| Formula | Space group | Method | Formation energy [eV/atom] |
|---|---|---|---|
| V₂PdO₆ | No. 146 | PBE+U | -1.74 |
| GaIn₄P₂As₃ | No. 160 | PBEsol | -0.19 |